First-principles data

At the r2SCAN+rVV10 level, a neutral Ge vacancy in cristobalite-like GeSe2 in I-42d (Ge-rich) shows a formation energy of 2.67 eV. At the DFT (r2SCAN) level, a neutral Te vacancy defect (v_{Te}) in monoclinic CuNbTe2 in P21/m, #11 (site 2e at 0.99 0.25 0.71, Te-rich) (remark: ends as Cu on Te's site beside a vacancy of Cu) shows a formation energy of 2.87 eV. At the DFT (r2SCAN) level, a neutral S vacancy defect (v_{S}) in tetragonal ordered ZnTe0.25Se0.5S0.25 in I-42m, #121 (S-rich) shows a formation energy of 3.88 eV. According to DFT (r2SCAN), a neutral Si vacancy defect (v_{Si}) in diopside (calcium magnesium disilicate) (Si-rich) has a formation energy of 12.03 eV. At the DFT (r2SCAN) level, a neutral Pt vacancy defect (v_{Pt}) in cubic BiPtSe in P213, #198 (Pt-rich) shows a formation energy of 0.49 eV. At the DFT (r2SCAN) level, a neutral Ca vacancy in Ca2BiO2(AsO4) in Cmc21 (Ca-rich) shows a formation energy of 9.54 eV. At the r2SCAN+rVV10 level, a neutral Hf vacancy defect (v_{Hf}) in 1T-hafnium(IV) sulfide in P-3m1, #164 (Hf-rich) shows a formation energy of 8.34 eV. According to r2SCAN+rVV10, a neutral O vacancy in SeO2 in P42/mbc (site 8g at 0.36 0.86 0.25, O-rich) has a formation energy of 2.01 eV. At the DFT (r2SCAN) level, a neutral O vacancy defect (Va_{O}) in cubic hafnium vanadate in Pa-3, #205 (site 24d at 0.06 0.7 0.41, O-rich) shows a formation energy of 5.04 eV. According to DFT (r2SCAN), a neutral Mg vacancy in D019 MgCd3 in P63/mmc (Mg-rich) has a formation energy of 0.31 eV. At the DFT (r2SCAN) level, a neutral Se vacancy in ZnAlAsSe in R3m (Se-rich) shows a formation energy of 4.06 eV. At the DFT (r2SCAN) level, a neutral S vacancy defect (v_{S}) in magnesium scandium sulfide thiospinel (S-rich) shows a formation energy of 4.65 eV.